First-principles data

## NbMnTe5 in P21/m
r2SCAN+rVV10 results
DOS at EF with SOC: 0.31 per eV per atom

## AuPd4Te in Cmmm
r2SCAN meta-GGA results
DOS at EF with SOC: 0.45 per eV per atom

## Ir2Ni6Ge in P-1
r2SCAN meta-GGA results
DOS at EF with SOC: 1.06 per eV per atom

## Ni2Rh4Pt3 in C2/m
r2SCAN meta-GGA results
DOS at EF with SOC: 1.15 per eV per atom
cohesive energy Ec including the spin-orbit interaction: 5.10 eV/atom

## Pd8AgTe2 in Cm
r2SCAN meta-GGA results
DOS at EF with SOC: 0.52 per eV per atom

## AgRuPu2 in P4/mmm
r2SCAN meta-GGA results
DOS at EF with SOC: 1.23 per eV per atom

## Pt6Rh5Ni in Immm
r2SCAN meta-GGA results
DOS at EF with SOC: 1.36 per eV per atom
cohesive energy Ec including the spin-orbit interaction: 5.18 eV/atom

## VWMo6 in P4/mmm
r2SCAN meta-GGA results
DOS at EF with SOC: 0.46 per eV per atom

## Sn4AuPd2 in R-3m
r2SCAN meta-GGA results
DOS at EF with SOC: 0.34 per eV per atom

## Pt8YSr3 in R3m
r2SCAN meta-GGA results
DOS at EF with SOC: 0.85 per eV per atom

## PtPd2Rh2Fe4 in C2/m
r2SCAN meta-GGA results
DOS at EF with SOC: 0.59 per eV per atom

## TcThBr in R-3m
r2SCAN+rVV10 results
DOS at EF with SOC: 0.62 per eV per atom

## UMn5P3 in Pnma
r2SCAN meta-GGA results
DOS at EF with SOC: 0.52 per eV per atom

## BiLa4TeSe2 in P2/m
r2SCAN+rVV10 results
DOS at EF with SOC: 0.48 per eV per atom

## BaAu2In3 in C2/m
r2SCAN meta-GGA results
DOS at EF with SOC: 0.38 per eV per atom

## Cu2Pt2Ta in C2/m
r2SCAN meta-GGA results
DOS at EF with SOC: 0.24 per eV per atom
cohesive energy Ec including the spin-orbit interaction: 5.56 eV/atom